Computed values

Formula  System  Method  Nearest nonbonded approach of adsorbate C to surface C [Å]
aniline adsorbed on a free sheet of graphene  coverage 0.77 per nm², intact  r2SCAN+rVV10  3.30